Calculated properties

Ba2MnTeO6 [Fm-3m], +1.5% (001) biaxial strain
functional: r2SCAN+rVV10
remark: not the ground state
net magnetization: 0.5 μB/atom

Mn2Mo [I4/mmm]
functional: r2SCAN+SOC
remark: doubtful
net magnetization: 1.7 μB/atom

TiMnSn2O8 [Immm]
functional: PBEsol+SOC
net magnetization: 0.2 μB/atom

MnFeO3 [R3]
functional: hybrid DFT (HSE06)
net magnetization: 0.8 μB/atom